rev-vdW-DF2//r²SCAN+rVV10 gives the reaction Al* + 3 F* + 2 CO(g) → Al vacancy + AlF3(CO)2(g) at a top Al atom (originally bonded to 6 F) on six-coordinate site of α-AlF3(01-12) (1.92 nm² slab cell) (remark: not checked against measurements) a net reaction energy per atom removed of 3.83 eV.
rev-vdW-DF2//r²SCAN+rVV10 predicts that the reaction Ga* + 3 F* + SiBr4(g) → Ga vacancy + GaF2Br(g) + SiFBr3(g) at a top Ga atom (originally bonded to 5 F) on GaF3(01-12) (5-fold-coordinated site) (2.01 nm² slab cell) (remark: r2SCAN+rVV10 missed its lab check on which materials etch) has a net reaction energy per atom removed of 2.70 eV.